clean copper (111) surface, reaction [C2H3O2]* + HfCp(NMe2)3 → NMe2* + [C2H3O2]Hf(C5H5)(NMe2)2* (HfCp(NMe2)3 = (cyclopentadienyl)tris(dimethylamido)hafnium) at a full inhibitor layer of acetic acid (bound by AcOH → C2H3O2* + ½ H2; 6.7 per nm²), less one molecule per cell,, 1.48 nm² cell by r2SCAN+rVV10 (remark: an unconfirmed saddle) → Bader net atomic charge of the reacting Cu at the saddle point 0.34 e, Bader net atomic charge of the reacting O at the saddle point -1.30 e, Bader net atomic charge of the reacting Hf at the saddle point 2.41 e, Bader net atomic charge of the reacting N at the saddle point -1.10 e